DFT results

## amorphous InGaZnO<sub>4</sub>, O atom (bonded to 1 In, 2 Ga and 1 Zn at 1.94 to 2.24 Å), undefected host, quenched structure no. 1
r2SCAN results
remark: such values missed their lab check; a learned potential made the glass
quadrupole coupling C_Q of ¹⁷O: 2.40 MHz
field-gradient asymmetry η: 0.26

## amorphous In-Ga-Zn oxide (In:Ga:Zn = 5:1:3), O atom (bonded to 2 In, 1 Ga and 1 Zn at 1.93 to 2.18 Å), defect-free, quenched sample 2
r2SCAN results
remark: such values missed their lab check; a learned potential made the glass
quadrupole coupling C_Q of ¹⁷O: -2.70 MHz
field-gradient asymmetry η: 0.62

## amorphous In-Ga oxide (In:Ga = 3:1), O atom (bonded to 3 In; 3.82 Å from the defect) at interstitial H (charge -1; as a hydroxyl; nearest metals In at 2.6 Å, Ga at 2.6 Å, In at 2.8 Å, In at 2.8 Å and In at 3.1 Å)
r2SCAN results
remark: such values missed their lab check; a learned potential made the glass; it may ionize in a larger cell; metals trap two of the electrons, and in HSE06 such forms are almost never as stable as charge +1; includes a lasting rearrangement of the glass
quadrupole coupling C_Q of ¹⁷O: 2.59 MHz
field-gradient asymmetry η: 0.23

## indium gallium oxide (amorphous, 1 In per 2 Ga), O atom (bonded to 1 In and 2 Ga; 3.52 Å from the defect) at an O vacancy holding one H (charge +1; as H on metal; the missing O was bonded to 4 In; nearest metals In at 2.1 Å, In at 2.2 Å, In at 2.3 Å, Ga at 3.3 Å and In at 3.6 Å)
HSE06 on r2SCAN geometries results
remark: such values missed their lab check; a learned potential made the glass
quadrupole coupling C_Q of ¹⁷O: 6.62 MHz

## amorphous In-Ga-Zn oxide (In:Ga:Zn = 2:1:1), O atom (bonded to 2 In and 1 Ga at 1.81 to 2.22 Å), defect-free, quenched sample 4
LAK on r2SCAN geometries results
remark: such values missed their lab check; a learned potential made the glass
quadrupole coupling C_Q of ¹⁷O: 4.40 MHz

## amorphous In2O3, O atom (bonded to 3 In at 1.97 to 2.12 Å), defect-free, quenched sample 4
r2SCAN with semicore states results
remark: such values missed their lab check; a learned potential made the glass
quadrupole coupling C_Q of ¹⁷O: 5.25 MHz

## amorphous multicomponent oxide with In, Ga and Zn cations in a mole ratio of 4:1:1, O atom (bonded to 3 In and 1 Ga at 2.18 to 2.21 Å), undefected host, quenched structure no. 1
r2SCAN results
remark: such values missed their lab check; a learned potential made the glass
quadrupole coupling C_Q of ¹⁷O: 3.02 MHz
field-gradient asymmetry η: 0.25

## amorphous Ga<sub>2</sub>O<sub>3</sub>, O atom (bonded to 3 Ga; 2.60 Å from the defect) at an O vacancy (charge +2; the missing O was bonded to 3 Ga; nearest metals Ga at 1.8 Å, Ga at 2.2 Å, Ga at 2.4 Å, Ga at 2.4 Å and Ga at 3.2 Å)
HSE06 on r2SCAN geometries results
remark: such values missed their lab check; a learned potential made the glass; includes a lasting rearrangement of the glass
quadrupole coupling C_Q of ¹⁷O: 6.07 MHz